Simulation summary

compound	space group	system	method	remark	effective mass of electrons [m_e]
rhombohedral CrCl₃	R3̄	-	r²SCAN+rVV10	-	2.83
MoTeSe	C2/m	atomically thin sheet, number of layers: 2	rev-vdW-DF2	doubtful	0.62
anti-litharge CuI	-	atomically thin sheet, number of layers: 3	r²SCAN+D3(BJ)	-	0.26
Ti₂NiPtSi₂	P4̄m2	-	PBEsol	-	1.03
Si3As3N	P63/m	-	PBEsol	doubtful: the gap is so narrow that the bands may be inverted	0.29
Ca8Bi4SO	Cmmm	-	revTPSS	-	0.23
Li₄ZrPbO₆	C2	-	AM05	-	0.68
Mg₅Cd₂Se₇	Immm	-	MS2	-	0.35
ZrTiO4	Pmn21	-	PBE	doubtful	1.81
InSe	R3m	sheet, 1 layer	PBE+D3(BJ)	-	0.18
P₂Se₃	C2/m	-	PBEsol+D3(BJ)	doubtful: the gap is so narrow that the bands may be inverted	0.23
HfZrTiGeO₈	I4̄	-	PBEsol	-	2.22
HfGeSi4N8	P1	-	GFN1-xTB (tight binding)	doubtful	5.11
In₃PAs₂	Imm2	-	SCAN	doubtful: the gap is so narrow that the bands may be inverted	0.02
Ga₂Al₃P₃As₂	Imm2	-	PW91	doubtful	0.38
ordered In₀.₄Ga₀.₆N	C2	-	PBEsol	-	0.08
Bi₂SSeTe	R3m	-	r2SCAN	-	0.13
Cu₂SO₄	Fddd	atomically thin sheet, number of layers: 3	r²SCAN+D4	-	0.77
ZnCdSn₂O₆	R3	-	MS2	-	0.18
PbSi₃GeC₅	R3m	-	GFN1-xTB (tight binding)	-	0.43
SnPt₂S₂Se₄	C2	atomically thin sheet, number of layers: 2	r²SCAN+D3(BJ)	doubtful	1.49
Bi2S2Se	P2/m	-	RPBE+D3	-	0.18
LuNbO₄	P2/c	-	PBEsol	-	2.36
GeSiO₃	R3̄	-	rev-vdW-DF2	-	0.97